First-principles data

crystal	symmetry	system	functional	remark	density of states within about 0.4 eV of the Fermi energy [states/eV per atom]
TaSiC2	P63mc, hexagonal	neutral vacant C site (VC) (3-fold site), calculated in a cell of 32 atoms	PBE	-	0.335
molybdenum diarsenide (MoAs2)	C2/m, monoclinic	Ta dopant on a Mo site (TaMo), 25% Ta doping	rSCAN	-	0.408
Zr5Al2C3	C2/m	neutral C vacancy (site 1 of 2), 30-atom cell	PBEsol	-	0.441
Au6SnGe	Pmm2	-	PBE+D3	-	0.290
VWMoSi6	Fmm2, orthorhombic	-	PBE	doubtful: the average over energy may be far from the value at the Fermi level itself, and can even change the other way	0.292
PtPdNi2Ge4	Pm, monoclinic	-	PBE	-	0.340
CaAgGaSb2	P3m1	-	PBEsol	-	0.298
HfZrNb2O8	I-42m, tetragonal	-	PBE	doubtful	0.513